Calculated properties

Crystal & Symmetry & System & Method & Remark & EA [eV] \\
\hline
Mg2CdS2Se & Cmc21 & (100) surface, 12.3 Å film & r²SCAN & - & 3.31 \\
YInSe$_{2}$ & R3m & (11$\bar{2}$0) face, 6.1 Å film & r²SCAN & - & 2.87 \\
MnPbTeO6 & P312 & (11-20) surface, 7.7 Å film & HSE06 & not the ground state & 4.87 \\
Ga$_{3}$As$_{2}$Sb & P31m & (10$\bar{1}$0) face, 18.5 Å film & TASK & - & 3.55 \\